formula; space group; method; maximum local magnetic moment [μB]; magnetisation μ0M [T]; energy gain of the FM state over the most stable alternative spin configuration [meV per magnetic atom]
Cl₆FeMo; R3; r2SCAN+U+rVV10; 4.01; 0.00; -129